Computed values

Rb2LiTiCl6(10-10) in P-3m1, 12.1 Å film; HSE06 (remark: doubtful: the cells may differ in a second way, such as a distortion that only some of them made, so their differences needn't come from the stated change); theoretical energy gap 2.66 eV
Zr5NbPt2 in P-4m2; r2SCAN-L; near-Fermi-level density of states (DOS, window half-width ≈ 0.4 eV) 1.000 states/eV per atom
Fe2PdCo6 in C2/m; r²SCAN; near-Fermi-level density of states (DOS, window half-width ≈ 0.4 eV) 0.773 states/eV per atom; spin polarization near E_F -67.19 %; largest on-site spin moment 3.007 μB
BaMgO2 in P3121; HSE06; unit-cell edge length a 5.894 Å; c-axis length 6.740 Å; density 4.757 g/cm³; mean nearest-neighbour distance 2.129 Å; avg. distance from Ba to its 4 NNs 2.690 Å